Computed values

crystal & theory & remark & reaction threshold energy from thermochemistry at 0 K [eV] \\
\hline
neutral loss of NH$_{3}$ on electron ionization of gaseous Co(CO)$_{2}$(NO)(NH$_{3}$) (products: Co(CO)$_{2}$(NO)⁺ + NH$_{3}$ + 2 e⁻) & CCSD(T)//ωB97X-D3(BJ) & not checked against measurements; some of this molecule's thresholds have a large triples correction & 8.83 \\
the gas-phase ion-pair formation e⁻ + Mn(NH2)(CO)3 → Mn(CO)3⁺ + NH2⁻ + e⁻ & PBE0-D3(BJ)//ωB97X-D3(BJ) & not checked against measurements & 9.18 \\
gas-phase ion-pair formation e⁻ + HfCl(NMe2) → HfCl⁻ + NMe2⁺ (rearranged) + e⁻ & B2GP-PLYP-D3(BJ)//ωB97X-D3(BJ) & not checked against measurements; the spin-orbit correction may lower a closed shell slightly too much & 9.62 \\
the gas-phase ion-pair formation e⁻ + GeEt2Cl2 → GeEtCl2⁻ + C2H5⁺ + e⁻ & CCSD(T)//ωB97X-D3(BJ) & not checked against measurements & 8.53 \\
gas-phase dissociative ionization e⁻ + La(OH)(OiPr)2 → La(OH)(OiPr) + OiPr⁺ (rearranged) + 2 e⁻ & B2GP-PLYP-D3(BJ)//ωB97X-D3(BJ) & not checked against measurements & 10.33 \\
gas-phase ion-pair formation e⁻ + WCl5(NEt2) → WCl5⁻ + NEt2⁺ (rearranged) + e⁻ & B2GP-PLYP-D3(BJ)//ωB97X-D3(BJ) & not checked against measurements & 4.38 \\
the gas-phase dissociative ionization e⁻ + La(iPrCp) → La⁺ + iPrCp + 2 e⁻ & CCSD(T)//ωB97X-D3(BJ) & not checked against measurements; a ground state's spin is unsure; an atom's spin-orbit lowering may be too small & 9.74 \\
gas-phase dissociative ionization e⁻ + BMe2(tBu) → BMe2⁺ + tBu + 2 e⁻ & CCSD(T)//ωB97X-D3(BJ) & not checked against measurements & 10.11 \\